With AFQMC, we obtain for Sr2SeI2 [R-3m] a cohesive energy of 3.867 eV/atom. With AFQMC, we obtain for SnSi4C5 [P3m1] a cohesive energy of 6.045 eV/atom. Calculations on SiCl4 [I-43m] with AFQMC yield a cohesive energy of 3.468 eV/atom. Calculations on AgGaSe2 [P-4m2] with AFQMC yield a cohesive energy of 3.259 eV/atom. As measured, AgGaSe2 (I-42d) has a cohesive energy of 3.651 eV per atom (mass spectrometry). Calculations on SiAs [R3m] with AFQMC yield a cohesive energy of 3.949 eV/atom. With AFQMC, we obtain for Al2CS [P-4m2] a cohesive energy of 5.118 eV/atom. With AFQMC, we obtain for antifluorite Rb2O [Fm-3m] a cohesive energy of 2.545 eV/atom. Experiment gives it a cohesive energy of 2.57 eV per atom. With AFQMC, we obtain for CBrN [R3m] a cohesive energy of 4.108 eV/atom. With AFQMC, we obtain for SrF2 [P4/nmm] a cohesive energy of 5.258 eV/atom. Measurements on SrF2 (fluorite, Fm-3m) find a cohesive energy of 5.29 eV per atom. With AFQMC, we obtain for the sodium aluminum hydride Na2AlH5 [P4/mmm] a cohesive energy of 2.404 eV/atom. With AFQMC, we obtain for KHCl2 [R-3m] a cohesive energy of 2.862 eV/atom. With AFQMC, we obtain for the barium phosphide BaP [P-6m2] a cohesive energy of 3.817 eV/atom. With AFQMC, we obtain for InSbSe3 [P3m1] a cohesive energy of 3.108 eV/atom. With AFQMC, we obtain for LiGeP [R3m] a cohesive energy of 3.397 eV/atom.